First-principles data

| crystal | symmetry | method | result |
|---|---|---|---|
| CaLa₂Sn₅ | Cmcm | DFT (r2SCAN) | electric field gradient V_zz at Ca 0.87 ×10²¹ V/m²; η of the EFG at Ca 0.95; magnitude of the Ca quadrupole coupling constant 0.863 MHz; highest nuclear quadrupole resonance frequency of calcium 0.167 MHz; electric field gradient V_zz at La 2.13 ×10²¹ V/m²; η of the EFG at La 0.55 |
| Ti₃Ni₂Ga₄ | C2/m | DFT (r2SCAN) | electric field gradient V_zz at Ni 1.68 ×10²¹ V/m²; η of the EFG at Ni 0.33; magnitude of the Ni quadrupole coupling constant 6.57 MHz; highest nuclear quadrupole resonance frequency of nickel 3.34 MHz |
| RbYS₄ | P4/nbm | DFT (r2SCAN) | electric field gradient V_zz at Rb -4.85 ×10²¹ V/m²; η of the EFG at Rb 0.00; magnitude of the Rb quadrupole coupling constant 15.7 MHz; highest nuclear quadrupole resonance frequency of rubidium 7.83 MHz; electric field gradient V_zz at Y 1.99 ×10²¹ V/m²; η of the EFG at Y 0.00 |
| CsSr₄(BO₃)₃ | Ama2 | DFT (r2SCAN) | electric field gradient V_zz at Cs -8.35 ×10²¹ V/m²; η of the EFG at Cs 0.94; magnitude of the Cs quadrupole coupling constant 0.693 MHz; highest nuclear quadrupole resonance frequency of cesium 0.134 MHz |
| ordered Ba₀.₈Ca₀.₂Mg | P4/mmm | DFT (r2SCAN) | electric field gradient V_zz at Ca 1.38 ×10²¹ V/m²; η of the EFG at Ca 0.00; magnitude of the Ca quadrupole coupling constant 1.36 MHz; highest nuclear quadrupole resonance frequency of calcium 0.291 MHz |
| AgGaAl₅ | P4/mmm | DFT (r2SCAN) | electric field gradient V_zz at Ag -6.16 ×10²¹ V/m²; η of the EFG at Ag 0.00; electric field gradient V_zz at Ga 0.40 ×10²¹ V/m²; η of the EFG at Ga 0.00; magnitude of the Ga quadrupole coupling constant 1.67 MHz; highest nuclear quadrupole resonance frequency of gallium 0.836 MHz |
| K3ZnNi2F9 | P-3m1 | r2SCAN+U | electric field gradient V_zz at Zn 0.00 ×10²¹ V/m²; electric field gradient V_zz at Ni 0.009 ×10²¹ V/m²; η of the EFG at Ni 0.00; magnitude of the Ni quadrupole coupling constant 0.034 MHz; highest nuclear quadrupole resonance frequency of nickel 0.017 MHz |
| Ni₄GaSn | Pmc2₁ | DFT (r2SCAN) | electric field gradient V_zz at Ga 5.58 ×10²¹ V/m²; η of the EFG at Ga 0.24; magnitude of the Ga quadrupole coupling constant 23.1 MHz; highest nuclear quadrupole resonance frequency of gallium 11.7 MHz; electric field gradient V_zz at Sn 6.70 ×10²¹ V/m²; η of the EFG at Sn 0.04 |